Calculated properties

| Crystal | Case | Functional | Remark | Increase in resistance-area product over the clean boundary [fΩ m²] | RA [fΩ m²] | Mean electron reflectivity [%] | Landauer conductance per unit cross-sectional area [×10¹⁵ S/m²] |
|---|---|---|---|---|---|---|---|
| Ta at the Σ3 (112)[1-10] CTB in BCC Mo | substituting for Mo, 2.74 solute atoms per nm² | PBEsol + Landauer transport | the same calculation in r2SCAN missed its lab check on pure metals' clean boundaries; the solute hardly binds there; the solute's site lies off the boundary plane; may not be converged | 0.063 | 0.711 | 46.8 | 0.6586 |
| grain-boundary Mn in fcc Cu (Σ13 symmetric tilt, plane (320), axis [001]) | substituting for Cu, 1.45 solute atoms per nm² | LDA + Landauer transport | the same calculation in r2SCAN missed its lab check on pure metals' clean boundaries; what a magnetic solute adds depends strongly on the functional; may not be converged | 0.068 | 0.182 | 17.5 | 0.9628 |